Computed values

Crystal & System & Functional & Remark & ¹¹⁵In quadrupole coupling C_Q (eQV_zz/h) [MHz] & Electric field gradient asymmetry parameter \\
\hline
amorphous InGaZnO$_4$ generated with a cooling rate of 270 K/ps & In atom (neighbours O at 2.06, 2.07, 2.28, 2.29 and 2.40 Å; nearest metal Ga at 3.21 Å; 1.85 Å from the defect) at an O vacancy (charge +2; the missing O was bonded to 1 In, 1 Ga and 1 Zn; nearest metals In at 1.9 Å, Zn at 2.0 Å, Ga at 2.5 Å, Ga at 3.1 Å and Ga at 3.3 Å) & r2SCAN & such values missed their lab check, which had only other elements; a learned potential made the glass & -323 & 0.53 \\